First-principles data

Q: What does r²SCAN+rVV10 give for Ba$_{2}$YAg$_{3}$Bi$_{4}$ (space group P$\bar{4}$m2, No. 115)?
A: The D(E$_{F}$) is 0.40 per eV per atom.

Task: estimate the r²SCAN+rVV10 result for Ba$_{2}$In$_{2}$Bi$_{5}$ (space group P4/mmm, No. 123).
Answer: bulk modulus B$_{0}$ 42 GPa

Q: What does DFT-r2SCAN give for HoV$_{6}$Sn$_{6}$ (space group P6/mmm, No. 191)?
A: The reflectivity at 450 nm is 42 %, the reflectivity at 550 nm is 45 %, the reflectivity at 633 nm is 47 % and the reflectivity at 650 nm is 48 %.

Q: What does r²SCAN+rVV10 give for Cs4Ce3YSe8 (space group R-3m)?
A: The volume per atom is 34.2 Å³/atom.

Task: estimate the DFT-r2SCAN result for Li$_{3}$Ag$_{2}$NpS$_{6}$ (space group C2/m, No. 12).
Answer: ρλ product along the least favorable axis 299 ×10⁻¹⁶ Ω m²

Task: estimate the DFT-r2SCAN result for Nb2FeAu (space group P4/mmm).
Answer: plasma energy ħω_p 4.50 eV, Fermi velocity v$_{F}$ (rms) 3.93 ×10⁵ m/s, product of electrical resistivity ρ and carrier mean free path λ 10.1 ×10⁻¹⁶ Ω m², lowest free-carrier plasma energy 3.68 eV, largest principal value of ω$_{p}$ 4.85 eV and resistivity scaling figure of merit ρλ for the best axis 8.89 ×10⁻¹⁶ Ω m²

Task: estimate the GW (G0W0 from r²SCAN) result for In$_{2}$TiO$_{5}$ (space group Pnma, No. 62).
Answer: theoretical E$_{g}$ (direct) 3.83 eV, quasiparticle renormalization factor Z at the VBM 0.75, renormalisation factor Z at the conduction-band minimum 0.82, bandgap calculated with spin–orbit coupling (SOC) 3.80 eV and theoretical direct band gap with SOC 3.83 eV

Task: estimate the r²SCAN+rVV10 result for CuGaBrCl3 (space group P1).
Answer: m$_{e}$* at 10° from [110] 0.45 m_0, electron effective mass at 18° from the normal to the ab plane 0.52 m_0 and m$_{e}$* at 15° from [1$\bar{1}$0] 0.54 m_0

Q: What does r²SCAN+rVV10 give for La$_{4}$AsSe$_{3}$ (space group I4/mmm, No. 139)?
A: The ρλ product along the least favorable axis is 18.2 ×10⁻¹⁶ Ω m².

Q: What does DFT-r2SCAN give for SmRh$_{2}$Si$_{2}$ (space group I4/mmm, No. 139)?
A: The ε$_{1}$ at 633 nm is -2.5 and the ε″(633 nm) is 17.

Task: estimate the DFT-r2SCAN result for YScPdZn (space group P4mm, No. 99).
Answer: absolute value of the nuclear quadrupole coupling constant of zinc 0.470 MHz and highest NQR transition frequency for Zn 0.141 MHz

Task: estimate the DFT-HSE06 result for TlAg$_{2}$MnCl$_{6}$ (space group P1, No. 1).
Answer: max. abs. magnetic moment per Mn atom (within atomic spheres) 4.48 μB, max. abs. magnetic moment per Ag atom (within atomic spheres) 0.27 μB and max. abs. magnetic moment per Cl atom (within atomic spheres) 0.15 μB